At the PET-MAD-S 1.6 (machine-learned potential) level, Zr4V4SnGe3 (I4mm) shows a formation energy of -0.63 eV/atom. At the PET-MAD-S 1.6 (machine-learned potential) level, Ra2AsI (R-3m) shows a volume of 47.2 Å³/atom. According to r²SCAN, Ca2Sn3As (Cm) has a mean distance from Sn to its 12 nearest neighbours of 3.408 Å and a mean distance from As to its 12 nearest neighbours of 3.441 Å. At the r²SCAN+rVV10 level, B19 NbPt shows a density of states within about 0.2 eV of the Fermi level of 0.810 states/eV per atom, a mean Fermi velocity of 4.377 10⁵ m/s, a Drude plasma energy (mean over directions) of 5.847 eV and a resistivity times mean free path, ρλ (mean over directions) of 8.544 10⁻¹⁶ Ω m². At the r²SCAN level, K2NaTaO8 (I-42m) shows a static dielectric constant of 14.9. According to PBEsol, LiSi2As3 (Imm2) has a lowest optical phonon at the zone centre (negative if imaginary) of 37.26 cm⁻¹. According to PET-OMAD-S+D3(BJ) (machine-learned potential), InSbSe (Pm) has a volume of 30.2 Å³/atom. At the AM05 level, intermetallic Zr3In2Al (P4/mmm) shows a volume of 20.3 Å³/atom.